First-principles data

FeAl (Pm-3m), Sn substituting for Fe, 1 in 16 / DFT-PBEsol / D(E) averaged from about 0.4 eV below to about 0.4 eV above E_F: 1.019 states/eV per atom / spin polarization around the Fermi energy: -47.59 % / net spin magnetisation per cell: 7.62 μB / largest local magnetic moment (spin contribution): 1.167 μB
monoclinic Hf3ZrC2N2(010) surface (C2/m), 4.9 Å slab / DFT-HSE06 / D(E) averaged from about 0.2 eV below to about 0.2 eV above E_F: 0.228 states/eV per atom
orthorhombic Hf2GeSiO8 (Cmm2), point defect Zr(Hf) (site 1 of 2), 1 in every 8 substituted / DFT-PBEsol / lattice constant a: 6.431 Å / unit-cell parameter b: 6.472 Å / c: 6.055 Å / average distance from the dopant site to its 6 nearest neighbors: 2.074 Å / ΔV_atom/V_atom: 0.127 %
CuAl2O4 (Fd-3m) / DFT-PBEsol / net spin magnetisation per cell: 7.999 μB / largest local magnetic moment (spin contribution): 0.632 μB
TiTe (P4/nmm) / r2SCAN+D3(BJ) / D(E) averaged from about 0.2 eV below to about 0.2 eV above E_F: 0.637 states/eV per atom / mean magnitude of the group velocity on the Fermi surface: 2.363 10⁵ m/s
TaV3Cu2 (Amm2) / PET-OMAD-S (machine-learned potential) / θ_D from elastic constants: 332.0 K
tetragonal RaFAt (P4/nmm) / r2SCAN+rVV10+SOC / conduction-band effective mass: 0.21 mₑ
trigonal Na3InCl6(0001) surface, 18.5 Å slab / DFT-HSE06 / calculated energy gap: 5.16 eV
tetragonal MgPt5Sn (P4/mmm), neutral point defect Mg(Pt) (12-fold site), 28-atom host supercell / DFT-PBEsol / D(E) averaged from about 0.4 eV below to about 0.4 eV above E_F: 0.485 states/eV per atom
tetragonal La14InAl (P4/mmm), neutral point defect In(i), 32-atom host supercell / BEEF-vdW / D(E) averaged from about 0.4 eV below to about 0.4 eV above E_F: 1.449 states/eV per atom
Ba2SrSb2 (P-3m1), (11-20) surface, 8.6 Å film / TASK / EA: 1.26 eV
tetragonal MoFePtNi(100) surface (I-4m2), 7.2 Å slab / AM05 / WF: 4.36 eV